First-principles data

## orthorhombic Pt2TeSe3 [Pmc21, no. 26]
PET-OMAD-S (machine-learned potential) results
energy of mixing ΔE_mix (reference states: PtTe2 and PtSe2, both in space group Pnma): -4.945 meV per atom